FeCo2Pd3 [Cm] | PBEsol | largest spin moment on one atom: 2.861 μB | energy of mixing from FeCo5 and FePd5 in the Cm structure: 54.97 meV/atom
orthorhombic TiNiO2Br2 [No. 25], 2D slab, 1 layer | rev-vdW-DF2 | largest spin moment on one atom: 1.421 μB